At the optB88-vdW//r2SCAN+rVV10 level, the reaction Ru(tmm)(CO)3 → Ru(tmm)(CO)2* + CO (Ru(tmm)(CO)3 = tricarbonyl(trimethylenemethane)ruthenium) on amorphous SiO2 surface with 4.1 F atoms per nm² (1.45 nm² cell) (remark: not checked against measurements; one patch of a glass that a learned potential made; the slab has a lower form) shows a ΔE, separated reactants → adsorbed products of 0.98 eV, a reaction energy from the separated reactants to the separated products of 1.18 eV and an E_des of the gaseous product of 0.20 eV.
At the r2SCAN+rVV10//rev-vdW-DF2 level, the HCOOH* + Cl* → HCOO* + HCl* step on the (110) surface of Mo (remark: not checked against measurements) shows a ΔE_rxn (species adsorbed separately) of 1.44 eV.
At the r2SCAN+rVV10//rev-vdW-DF2 level, the CH3C(C)CHC(CH3)CHO* + O* → CH3C(C)CHC(CH3)CO* + OH* step on the (0001) surface of Ru (remark: not checked against measurements) shows a ΔE_rxn (species adsorbed separately) of 0.07 eV.